the MoOBr3 adsorbate on the mixed molybdenum/nitrogen termination of beta-Mo2N(001) was studied in detailed balance with unit sticking on optB88-vdW//rev-vdW-DF2 (remark: the same calculation in rev-vdW-DF2 missed its lab check on binding energies), where its log10 of the desorption rate constant in s⁻¹ at 200 °C equals -39.7, its log10 of the desorption rate constant in s⁻¹ at 300 °C equals -29.4 and its log10 of the desorption rate constant in s⁻¹ at 400 °C equals -22.1.